DFT results

When BeGeLi₂ [F4̄3m] is calculated with HSE06 hybrid DFT, the calculated electronic band gap is 0.61 eV.
When In₂P₄SnZn [I4̄2m] is calculated with DD-r2SCANH with spin-orbit coupling, the calculated electronic band gap is 1.57 eV.
We ran r2SCAN+rVV10 on F₆H₄Li₂Mg₃Rb₂ [I4/mmm] and found that its calculated electronic band gap is 5.45 eV.
We ran r2SCANh on Hg₂K₂SSb₂Te₅ [Pmn2₁] and found that its calculated electronic band gap is 1.53 eV.